First-principles data

A Hf dopant on a La site (Hf_La) (site 2 of 2) in calcium lanthanum zirconium oxide CaLa2ZrO6 (space group #146) (sublattice concentration 1/6) was studied in TASK, where its net μ_spin per cell equals 1 μ_B and its maximum local spin moment equals 0.395 μ_B.
Within PBEsol, neutral antisite Na on the Ni sublattice (Na_Ni) in sodium nickel tin oxide Na2NiSnO4 (space group #10) (supercell of 32 atoms) is found to have a net μ_spin per cell of 5 μ_B and a maximum local spin moment of 1.313 μ_B.
A Re dopant on a Ge site (Re_Ge) in In2Ge2O7 (space group #227) (sublattice concentration 1/8) was studied in r2SCAN+D3(BJ)-ATM, where its net μ_spin per cell equals 2.999 μ_B.
A Mn dopant on a Ti site (Mn_Ti) in TiZnIn2 intermetallic (space group #123) (dopant: Mn, 12.5%) was studied in WC (remark: doubtful), where its net μ_spin per cell equals 3.95 μ_B.
Within PBEsol, Ga substituting for Fe in LiFePO4 (space group Cmcm) (1 in 4) is found to have a net μ_spin per cell of 11.03 μ_B and a maximum local spin moment of 3.339 μ_B.
Within SCAN, a C dopant on an O site (C_O) (site 3 of 3) in calcium vanadium oxide CaV2O6 (space group #12) (sublattice concentration 1/18) is found to have a net μ_spin per cell of 2 μ_B.
A neutral Ba vacancy defect (Vac_Ba) in barium gallium niobium oxide Ba2GaNbO6 (space group #123) (supercell of 30 atoms) was studied in r2SCAN, where its net μ_spin per cell equals 2 μ_B and its maximum local spin moment equals 0.336 μ_B.
A neutral Cs vacancy defect (Vac_Cs) (10-fold site) in cesium palladium hydride Cs3PdH5 (space group #127) (supercell of 36 atoms) was studied in r2SCAN (remark: doubtful), where its net μ_spin per cell equals 1 μ_B.
A N dopant on an O site (N_O) in Pb2OClI (space group #12) (sublattice concentration 1/6) was studied in PBEsol, where its net μ_spin per cell equals 1 μ_B and its maximum local spin moment equals 0.435 μ_B.
Within PBEsol, a Pt dopant on a Si site (Pt_Si) (site 1 of 2) in two-layer pseudowollastonite (CaSiO3) (sublattice concentration 1/6) is found to have a net μ_spin per cell of 2 μ_B and a maximum local spin moment of 0.692 μ_B.
Within r2SCAN, a neutral Sc vacancy defect (Vac_Sc) (site 2 of 2) in yttrium scandium aluminum nitride YSc4AlN6 (space group #10) (supercell of 24 atoms) (remark: doubtful: the moment doesn't fit the electron count, so bands are partly filled on this k-mesh) is found to have a net μ_spin per cell of 1.975 μ_B and a maximum local spin moment of 0.498 μ_B.
Re substituting for In (site 1 of 2) in epsilon-InSe (space group P-6m2) (25% Re) was studied in LDA (remark: doubtful), where its net μ_spin per cell equals 0.242 μ_B and its maximum local spin moment equals 0.130 μ_B.
A Ru dopant on a S site (Ru_S) in beta-GaS (sublattice concentration 1/16) was studied in PBE0, where its net μ_spin per cell equals 2 μ_B and its maximum local spin moment equals 1.928 μ_B.
Within PBEsol+SOC, Fe substituting for In in delafossite AgInO2 (space group R-3m) (1 in 7) is found to have a net μ_spin per cell of 1.076 μ_B, a maximum local spin moment of 1.076 μ_B and a magnitude of the largest atomic orbital magnetic moment of 0.467 μ_B.
A Ni dopant on a Ga site (Ni_Ga) in Ga2SiO5 (space group #63) (dopant: Ni, 25%) was studied in PBEsol, where its net μ_spin per cell equals 1 μ_B and its maximum local spin moment equals 0.698 μ_B.
Within HSE06, a Cl dopant on an O site (Cl_O) in UOTe (space group #129) (sublattice concentration 1/8) is found to have a net μ_spin per cell of 17 μ_B and a maximum local spin moment of 1.787 μ_B.
Within HSEsol, a Sb dopant on a Sn site (Sb_Sn) in niobium vanadium tin sulfide NbV2Sn2S10 (space group #164) (sublattice concentration 1/6) is found to have a net μ_spin per cell of 6.006 μ_B and a maximum local spin moment of 1.195 μ_B.
A Ge dopant on an O site (Ge_O) (site 4 of 5) in monoclinic InVO4 (space group #12) (sublattice concentration 1/16) was studied in mBEEF, where its net μ_spin per cell equals 2 μ_B.
Within r2SCAN+D3(BJ)-ATM, V substituting for Si in reidite (ZrSiO4) (space group I41/a) (1 in 4) is found to have a net μ_spin per cell of 1 μ_B and a maximum local spin moment of 0.782 μ_B.
Within LDA, a neutral Cs vacancy defect (Vac_Cs) in cesium rhodium selenide CsRhSe2 (space group #164) (supercell of 36 atoms) (remark: doubtful) is found to have a net μ_spin per cell of 0.000 μ_B and a maximum local spin moment of 0.000 μ_B.
A neutral Ga vacancy (next to 3 N and 1 P) in Ga4Al2N3P3 (space group R3) (24-atom cell) was studied in PBEsol, where its net μ_spin per cell equals 0.981 μ_B and its maximum local spin moment equals 0.151 μ_B.
Within r2SCAN, a neutral N vacancy defect (Vac_N) (site 3 of 8) in indium gallium aluminum nitride In2GaAl5N8 (space group #8) (supercell of 32 atoms) (remark: doubtful: the moment doesn't fit the electron count, so bands are partly filled on this k-mesh) is found to have a net μ_spin per cell of 0.889 μ_B and a maximum local spin moment of 0.049 μ_B.
Pb substituting for Ga in hexagonal YGaO3 (space group P63cm) (1 in 6) was studied in rVV10 (remark: doubtful: the moment doesn't fit the electron count, so bands are partly filled on this k-mesh), where its net μ_spin per cell equals 0.877 μ_B and its maximum local spin moment equals 0.188 μ_B.
Within mBJ, a Sn dopant on a Fe site (Sn_Fe) in rubidium lithium iron fluoride Rb2LiFeF6 (space group #225) (sublattice concentration 1/4) is found to have a net μ_spin per cell of 14 μ_B and a maximum local spin moment of 4.159 μ_B.
A neutral Al vacancy in LiAlSe2 (space group Pna21) (32-atom cell) was studied in r2SCAN, where its net μ_spin per cell equals 1 μ_B and its maximum local spin moment equals 0.264 μ_B.
A Cr dopant on a Co site (Cr_Co) (site 2 of 2) in Co2B2O5 (space group #2) (sublattice concentration 1/8) was studied in r2SCAN+rVV10, where its net μ_spin per cell equals 23 μ_B and its maximum local spin moment equals 2.634 μ_B.
V substituting for Mn in θ-MnN (space group I4/mmm) (1 in 16) was studied in HSE06 (remark: doubtful), where its net μ_spin per cell equals 2.107 μ_B.
An In dopant on a Ge site (In_Ge) in Ba2GeP2 (space group #14) (sublattice concentration 1/8) was studied in PBEsol, where its net μ_spin per cell equals 0.997 μ_B and its maximum local spin moment equals 0.067 μ_B.
A La dopant on a Ba site (La_Ba) in rhombohedral double perovskite Ba2BiTaO6 (sublattice concentration 1/8) was studied in Hartree-Fock, where its net μ_spin per cell equals 1 μ_B and its maximum local spin moment equals 0.405 μ_B.
Within PBEsol, a neutral O vacancy (site 1 of 4) in HgB4O7 (space group Pmn21) (48-atom cell) (remark: doubtful) is found to have a net μ_spin per cell of 0.245 μ_B and a maximum local spin moment of 0.107 μ_B.
In substituting for Mg in MgV2O6 (space group C2/c) (1 in 4) was studied in r2SCAN, where its net μ_spin per cell equals 1 μ_B and its maximum local spin moment equals 0.196 μ_B.
Within PBEsol+U, a Bi dopant on a Ti site (Bi_Ti) in magnesium lutetium titanium oxide MgLu2TiO6 (space group #14) (sublattice concentration 1/4) is found to have a net μ_spin per cell of 1 μ_B and a maximum local spin moment of 0.187 μ_B.